orthorhombic PtP2O6 in Pmna, holes by HSE06+SOC (remark: The holes are so heavy that they may hop rather than move in bands, which the calculation assumes) → S (900 K, doping 1e+18 cm⁻³) 828 μV/K, S (900 K, doping 1e+19 cm⁻³) 630 μV/K, S (900 K, doping 1e+20 cm⁻³) 431 μV/K, S (900 K, doping 1e+21 cm⁻³) 231 μV/K
triclinic C2H7GdO8S in P-1 by r²SCAN+rVV10 → single-axis rms displacement u_rms (Gd, 298 K) 0.081 angstrom, single-axis rms displacement u_rms (H, 298 K) 0.224 angstrom, single-axis rms displacement u_rms (C, 298 K) 0.110 angstrom, single-axis rms displacement u_rms (O, 298 K) 0.115 angstrom, single-axis rms displacement u_rms (S, 298 K) 0.087 angstrom